Calculated properties

InAl<sub>5</sub>As<sub>3</sub>P<sub>3</sub> (space group #156) / DFT (PBEsol) / harmonic average of the effective mass of holes over crystal directions 0.280 m_e / shear modulus (VRH average) 39.38 GPa / isotropic Young's modulus in the Voigt–Reuss–Hill (VRH) scheme 100.7 GPa / elastic constant C<sub>11</sub> 135.7 GPa / elastic constant C<sub>12</sub> 49.23 GPa
Pb<sub>2</sub>AlTaO<sub>6</sub> (space group #25) / DFT (r2SCAN) / harmonic average of the effective mass of holes over crystal directions 0.508 m_e
Cu2InGaO4 (space group C2/m) / DFT (r2SCAN) (remark: doubtful) / harmonic average of the effective mass of holes over crystal directions 2.951 m_e
RbCdInI<sub>6</sub> (space group #149) / r2SCAN+D3(BJ)-ATM / harmonic average of the effective mass of holes over crystal directions 1.218 m_e